Relaxed structures from a DFT study of the aqueous cleavage of the Si-N bond of Si(NH2)2F-NHSiH3 (a cluster model of silicon nitride) by OH⁻; 3 further explicit waters

They can include metastable forms and fragments. Learned potentials proposed many of the starting structures.

An intermediate (1 F, 15 H, 3 N, 4 O and 2 Si atoms, charge -1, singlet), relaxed in B3LYP-D4 in a continuum of water:
25
pbc="F F F"
N -2.433 -0.329 0.217
Si -0.894 0.422 0.474
N -0.216 -0.598 -1.119
F -1.534 1.35 1.789
N -0.443 1.906 -0.335
Si -0.717 3.498 0.255
O 0.239 -0.286 1.469
O 2.005 -2.027 0.566
O 2.835 -0.237 -1.111
O 0.1 -3.531 -0.323
H -3.165 -0.235 0.915
H -2.562 -1.163 -0.347
H 0.774 -0.39 -1.314
H -0.27 -1.618 -0.981
H 0.02 1.857 -1.24
H -2.154 3.835 0.451
H -0.023 3.805 1.536
H -0.184 4.443 -0.766
H -0.745 -0.378 -1.967
H 0.906 -0.952 1.115
H 2.598 -2.354 1.257
H 2.914 0.593 -0.618
H 2.595 -0.938 -0.411
H -0.526 -3.664 0.404
H 0.878 -3.012 0.086
